Computed values

Q: What does DFT-r2SCAN give for Sb substituting on the Si site at the (211) twin interface in C11b-type WSi₂ (replacing the least crowded silicon atom, one solute atom for every 0.85 nm²) (remark: not checked against measurements)?
A: The solute segregation energy, referenced to a substitutional site in bulk WSi₂ (negative values favour segregation) is -1.24 eV.